DFT results

When SnGeSi4N8 in Pm (+3% uniaxial strain along [001]) is calculated with GFN1-xTB (tight binding), the volume is 11.9 Å³ per atom.